DFT results

SiH3(NMe2) adsorbed on bare C54-TiSi2(001), 0.64 intact molecules per nm²
functional: rev-vdW-DF2
remark: the thin slab distorts; the surface is metastable, as it has a lower form
minimum N-Ti distance between adsorbate N and surface Ti: 2.22 Å

W(NtBu)2(NMe2)2 adsorbed on bare TiN(100), 0.56 intact molecules per nm²
functional: rev-vdW-DF2
minimum N-Ti distance between adsorbate N and surface Ti: 2.18 Å